Calculated properties

r2SCAN meta-GGA predicts that orthorhombic Ca2Pd4Ge3 (calcium palladium germanide) (#64) has a density of 7.43 g/cm³, an energy above competing phases of 52 meV/atom, a cohesive energy of 4.29 eV/atom and a states at Fermi level of 0.42 per eV per atom.
r2SCAN meta-GGA predicts that tetragonal intermetallic Mn2Ni (#139) has a density of 7.13 g/cm³, an energy above competing phases of 4 meV/atom, a cohesive energy of 3.90 eV/atom and a states at Fermi level of 0.72 per eV per atom.
r2SCAN+rVV10 predicts that La3AgSnSe7 (P63) has a density of 6.22 g/cm³, an energy above competing phases of -19 meV/atom and a cohesive energy of 4.81 eV/atom. Experiment gives it a density of 6.29 g/cm³ (hexagonal, single crystal, X-ray density).
rev-vdW-DF2 predicts that chalcopyrite CdSiAs2 (I-42d) has a density of 4.97 g/cm³ and an energy above competing phases of -30 meV/atom. As measured, it has a density of 5.12 g/cm³ (chalcopyrite, from lattice constants).